Simulation summary

Q: What does PBEsol give for TaNbO5 (tantalum niobium oxide) [C2]?
A: The calculated largest gap near EF is 2.791 eV and the calculated gap between the highest occupied and lowest unoccupied levels is 2.791 eV.

Q: What does HSE03 give for the (10-10) surface plane of Cs-Sn-Bi compound CsSnBi [P63mc] (d_slab = 4.0 Å)?
A: The VBM depth below vacuum is 4.01 eV.

Q: What does r2SCAN give for the Sc4InC2S(11-20) surface [P-6m2] (d_slab = 8.4 Å)?
A: The calculated energy band gap is 0.00 eV.

Task: estimate the r2SCAN+D4 result for an As atom occupying a Se lattice site (As_Se) (site 1 of 4) in Zn3Se2Te [P3m1] (1-in-16 replacement).
Answer: calculated largest gap near EF 1.307 eV and calculated gap between the highest occupied and lowest unoccupied levels 0.000 eV

Q: What does LDA give for the (100) surface plane of ScCoNiGe2 (scandium cobalt nickel germanide) [I-4m2] (d_slab = 7.6 Å)?
A: The vacuum work function is 4.14 eV.

Task: estimate the vdW-DF-C09 result for the (010) surface of KAuCdS2 [P2/c] (5.3 Å film).
Answer: VBM depth below vacuum 4.68 eV

Task: estimate the HSE06 result for the neutral Zn vacancy (V_Zn) (site 5 of 5) in La-Zn-Ga compound La2Zn7Ga [P-4m2] (30-atom host supercell).
Answer: average DOS within approximately ±0.4 eV of the Fermi level 0.489 states/eV per atom

Q: What does rVV10 give for an As atom occupying a Se lattice site (As_Se) in Pb4S3Se [Pmmm] (1-in-4 replacement)?
A: The a-axis length is 4.296 angstrom, the unit-cell edge length b is 6.066 angstrom, the cell parameter along the c axis is 8.587 angstrom, the ⟨d⟩ from the doped site to its 6 NNs is 3.020 angstrom and the relative change in volume per atom is -0.668 %.